Simulation summary

Crystal	Symmetry	System	expt.	Functional	Remark	Result
AgZn2Ga	R3m, No. 160	-	-	r2SCAN	-	lattice parameter along the a axis 2.919 Å; unit-cell parameter c 25.75 Å; D_calc 8.084 g/cm³; avg. NN distance rNN 2.724 Å; distance from silver to the closest atom in its first coordination shell 2.728 Å; longest center-to-vertex distance in the Ag coordination polyhedron 2.919 Å
In2Ga2AlAs5	I-4m2, No. 119	under biaxial strain of +1.6% in the (001) plane	-	HSE06	-	lattice parameter along the a axis 4.196 Å; unit-cell parameter c 28.91 Å; D_calc 5.029 g/cm³; avg. NN distance rNN 2.522 Å; distance from gallium to the closest atom in its first coordination shell 2.498 Å; longest center-to-vertex distance in the Ga coordination polyhedron 2.504 Å
layered perovskite Sr2TiO4	-	-	a = 3.886, c = 12.597 Å (K2NiF4 type), density = 4.7 g/cm³	r2SCAN	-	lattice parameter along the a axis 3.889 Å; unit-cell parameter c 12.59 Å; D_calc 5.011 g/cm³; avg. NN distance rNN 2.109 Å; distance from strontium to the closest atom in its first coordination shell 2.477 Å; longest center-to-vertex distance in the Sr coordination polyhedron 2.754 Å
Mg2Y2Cu2As3P	Cm, No. 8	-	-	r2SCAN	-	lattice parameter along the a axis 15.37 Å; b lattice parameter 4.132 Å; unit-cell parameter c 7.154 Å; D_calc 5.030 g/cm³; avg. NN distance rNN 2.585 Å; interaxial angle β in the conventional cell 117.7 degrees
CsCaSbBr6	P312, No. 149	-	-	r2SCAN	-	lattice parameter along the a axis 7.408 Å; unit-cell parameter c 8.069 Å; D_calc 3.353 g/cm³; avg. NN distance rNN 2.923 Å
zinc blende GaN	F-43m, No. 216	-	a = 4.52 Å (cubic, 300 K), density = 6.095 g/cm³ (zincblende)	r2SCAN	-	lattice parameter along the a axis 4.507 Å; D_calc 6.074 g/cm³; avg. NN distance rNN 1.952 Å; N–neighbour distance averaged over the 4 closest atoms 1.952 Å
Mg4CuGa	I422	-	-	r2SCAN	doubtful: the k-mesh, or the interpolation on it, may be too coarse	lattice parameter along the a axis 6.581 Å; unit-cell parameter c 5.241 Å
InAl3As4	Amm2, No. 38	-	-	HSE06	-	lattice parameter along the a axis 4.092 Å; b lattice parameter 8.185 Å; unit-cell parameter c 11.57 Å; D_calc 4.248 g/cm³; avg. NN distance rNN 2.478 Å; Al–neighbour distance averaged over the 4 closest atoms 2.477 Å
HfPt2Se5Te	Cm, No. 8	-	-	r2SCAN+rVV10	-	lattice parameter along the a axis 14.24 Å; b lattice parameter 3.766 Å; unit-cell parameter c 8.374 Å; D_calc 8.372 g/cm³; avg. NN distance rNN 2.544 Å; interaxial angle β in the conventional cell 105.5 degrees
Sr3Ca3CoCu2Al3	Cm, No. 8	external pressure of 0.5 GPa	-	r2SCAN	-	lattice parameter along the a axis 7.417 Å; b lattice parameter 12.80 Å; unit-cell parameter c 8.024 Å; D_calc 2.975 g/cm³; avg. NN distance rNN 2.791 Å; distance from strontium to the closest atom in its first coordination shell 3.243 Å
Ti4Ta4SiGe3	Amm2	+2.4% biaxial strain in the (100) plane	-	PBEsol	-	lattice parameter along the a axis 5.265 Å; b lattice parameter 5.441 Å; unit-cell parameter c 14.42 Å; D_calc 9.338 g/cm³; avg. NN distance rNN 2.646 Å; distance from germanium to the closest atom in its first coordination shell 2.651 Å
NbCu	P2/m, No. 10	-	-	r2SCAN	-	lattice parameter along the a axis 4.830 Å; b lattice parameter 2.721 Å; unit-cell parameter c 6.925 Å; D_calc 8.776 g/cm³; avg. NN distance rNN 2.705 Å; Cu–neighbour distance averaged over the 12 closest atoms 2.751 Å